Simulation summary

compound & symmetry & theory & density of states within about 0.2 eV of the Fermi energy [states/eV per atom] \\
\hline
monoclinic In$_3$AuPt & No. 10 & r²SCAN & 0.297 \\